{"compound": "Pt2GeSi", "space_group": "P21/m", "system": "-0.5% biaxial strain in the (001) plane", "method": "CHGNet 0.3.0 (machine-learned potential)", "remark": "doubtful: it relaxed to a cell whose proportions differ from the given one's by over 8%", "volume [Å³/atom]": 16.6}
{"compound": "VSnS4", "space_group": "P2/m", "method": "LDA (VWN)", "magnetic moment [μB/atom]": 0.08}
{"compound": "NbAlBi", "space_group": "Cc", "method": "DFT (PBE)", "volume [Å³/atom]": 22.2}
{"compound": "spinel tricobalt tetraoxide", "system": "[001], [110] shear strain component = +1.8%", "method": "MACE-MPA-0 (machine-learned potential)", "ΔE vs. the undeformed cell [meV/atom]": 0.576, "σ_shear [GPa]": 1.012}
{"compound": "ordered Hg0.75Cd0.25", "space_group": "P6_3/mmc", "method": "DFT (PBE)", "calculated bandgap [eV]": 0.00}
{"compound": "β-PtO2", "space_group": "Pnnm", "method": "r2SCAN meta-GGA", "volume [Å³/atom]": 10.8}
{"compound": "Nb2RuCo3", "space_group": "P63/mmc", "method": "PET-OMat-S (machine-learned potential)", "Voigt–Reuss–Hill shear modulus [GPa]": 86.49, "Hill Young's modulus E_H [GPa]": 229.3, "elastic stiffness coefficient c11 [GPa]": 360.1, "elastic stiffness coefficient c12 [GPa]": 137.7, "elastic stiffness coefficient c13 [GPa]": 163.4, "elastic stiffness coefficient c33 [GPa]": 319.1}
{"compound": "Re3S4Se2", "system": "free-standing 2D crystal", "method": "DFT (PBE)", "remark": "doubtful", "vacuum work function [eV]": 4.03}